At the r2SCAN meta-GGA level, CsFeO4 [Pnma] shows a ⁵⁷Fe quadrupole splitting of 1.49 mm/s.
At the r2SCAN meta-GGA level, Rb4FeCrO8 [Cm] shows a ⁵⁷Fe quadrupole splitting of 0.10 mm/s.